Calculated properties

We ran HSE on Sb on Si's site next to a vacancy of Si in diamond cubic Si (space group Fd-3m) (charge 0, spin 1/2, about Cs symmetry, nucleus: Si with 3 Si at 2.34 to 2.35 Å, with the most spin) (remark: the ground state is unsure) and found that its net spin within the atom's Voronoi cell is 0.522 electrons, its integrated s spin density inside the atomic PAW sphere is 0.037 electrons, its l = 1 component of the spin population in the atom's PAW sphere is 0.174 electrons and its Nd↑ − Nd↓ in the atom's PAW sphere is -0.001 electrons.